Simulation summary

polar o-phase (Pca21) ZrO2 (001) film with 6 layers of metal ions and vacuum on both sides, polar axis ∥ c, NH3 coverage of 1 per 27 Å² cell on each face, face signs from as-cut P by HSE06 on r2SCAN+rVV10 geometries (remark: not checked against measurements; the film left that phase as it relaxed, and what it became depends on the search; sensitive to the arrangement of H) -> electron potential energy in vacuum outside the positive polar surface minus that outside the negative one 0.00 eV
polar o-phase (Pca21) HfO2 (101) film with 8 layers of metal ions and vacuum on both sides, polar c axis, coverage of 3 H2O per 36 Å² on each face by PBEsol on r2SCAN+rVV10 geometries (remark: not checked against measurements; it may have no barrier to the lower form; sensitive to the arrangement of H; only metastable) -> electron potential energy in vacuum outside the positive polar surface minus that outside the negative one -2.85 eV